{"compound": "hydroxylated monoclinic ZrO2 (-111) facet with 4.5 μ-OH groups per nm²", "system": "Zr atom (in C2H7NOZr; bonded to O and N, and to 3 O of the surface) of the adsorbed product of the step (O)2Zr(NMe2)2* + H2O → (O)2Zr(NMe2)(OH)* + HNMe2 (earlier: Zr(NMe2)4 binds at O-H and loses NMe2 as HNMe2, then the grafted group loses NMe2 as HNMe2 to another O-H), θ = 0.75 nm⁻²", "method": "HSE06 ΔSCF on r2SCAN+rVV10 geometries", "remark": "its lab check passed, but had no case like this; the product may have lower forms; less sure for a transition metal in a compound", "core-level Zr 3d5/2 binding-energy shift (relative to the substrate's own line) [eV]": -0.38}